cubic Ba2CrPaO6 (Fm-3m, No. 225) / DFT-r2SCAN / maximum on-site magnetic moment 2.41 μB / magnetization 0.00 T / ferromagnetic stabilization energy relative to the lowest competing magnetic order -9 meV per magnetic atom